Computed values

| crystal | symmetry | system | method | remark | result |
|---|---|---|---|---|---|
| Fe₈Ir | I4/mmm | - | DFT (r2SCAN) | - | density of states within about 0.2 eV of the Fermi level 0.628 states/eV per atom; spin polarisation near the Fermi level -48.11 %; largest spin moment on one atom 2.882 μB |
| Mn5FeGe3 | P63/mcm | Cu substituting for Mn (11-fold site), 1 in 20 | DFT (PBEsol) | - | density of states within about 0.4 eV of the Fermi level 0.805 states/eV per atom; spin polarisation near the Fermi level 0.20 %; net spin moment of the cell 47.7 μB; largest spin moment on one atom 2.288 μB |
| Ru₃Ir | Imm2 | (100) surface plane, 8.1 Å slab | DFT (PBEsol) | - | work function 4.67 eV |
| TiSn₃S₂Se₆ | P3m1 | Zr incorporated on the Ti sublattice, substitution level 1/4 | DFT (LDA) | doubtful: it includes the strain energy of another functional's geometry | substitution energy -0.92 eV |